DFT results

We ran hybrid DFT (HSE06) on AgCrHfS4 (space group Cm) and found that its calculated smallest valence-to-conduction band separation at the same k-point is 1.87 eV and its bandgap calculated with spin–orbit coupling (SOC) is 1.74 eV.
When BeCdGe2P4 (space group I-4) is calculated with DFT (r2SCAN), the second-order elastic constant C16 is 0.7 GPa.